According to r²SCAN+rVV10, HfI4 adsorbed on a full inhibitor layer of butanal (bound by butanal → C4H7O* + ½ H2; 4.0 per nm²) on bare W(110) (1.48 nm² cell) has a shortest hafnium–hydrogen distance, from the molecule to an inhibitor of 3.00 Å, a vertical distance of the precursor's Hf above the undisturbed layer's highest heavy atom of 3.0 Å and a net Bader charge on the adsorbed molecule of 0.04 e.
According to r²SCAN+rVV10, HfI4 adsorbed on a full inhibitor layer of ethanol (bound by EtOH → C2H5O* + ½ H2; 5.7 per nm²), less one molecule per cell, on pristine Ru(0001) (supercell area of 1.57 nm²) (remark: it binds more strongly between the inhibitors) has a shortest hafnium–hydrogen distance, from the molecule to an inhibitor of 3.17 Å, a vertical distance of the precursor's Hf above the undisturbed layer's highest heavy atom of 3.3 Å and a net Bader charge on the adsorbed molecule of -0.01 e.